Computed values

Within PBEsol on r2SCAN+rVV10 geometries, perovskite BaTiO3 with 6 Nd for Ba and 6 Al for Ti in 8 formula units (one quasi-random cell, stress-free, space group Ama2, pseudocubic axes a ≤ b ≤ c) (remark: not checked against measurements) is found to have a mean Born effective charge of Ba along a of 2.71 e, a mean Born effective charge of Ba along b of 3.04 e, a mean Born effective charge of Ba along c of 3.04 e, a mean Born effective charge of Nd along a of 4.24 e, a mean Born effective charge of Nd along b of 4.27 e and a mean Born effective charge of Nd along c of 4.27 e.